{"compound": "Si3H8 on Ni/Si-terminated NiSi(111) with 1.7 preadsorbed CH2CHCH2 per nm²", "system": "1.16 nm² of surface per periodic cell", "method": "rev-vdW-DF2", "longest Si-H bond length in the adsorbate [Å]": 1.51, "intra-adsorbate Si–Si bond length [Å]": 2.35}
{"compound": "SiH3Cl adsorbed on Si-terminated PtSi(011) (axes b < a < c) precovered with 4.4 PF3 per nm²", "system": "1.58 nm² of surface per periodic cell", "method": "rev-vdW-DF2", "remark": "the layer rearranges into a lower form than its reference; the search may have missed a lower arrangement of the layer", "longest Si-H bond length in the adsorbate [Å]": 1.50, "adsorbate Si–Cl bond length [Å]": 2.06}
{"compound": "SiH3Cl adsorbed on Si-terminated MnP-type RhSi(011) (axes b < a < c) precovered with 4.4 CH2CHCH2 per nm²", "system": "1.58 nm² cell", "method": "rev-vdW-DF2", "remark": "an adsorbed state may be short-lived", "longest Si-H bond length in the adsorbate [Å]": 1.49, "adsorbate Si–Cl bond length [Å]": 2.08}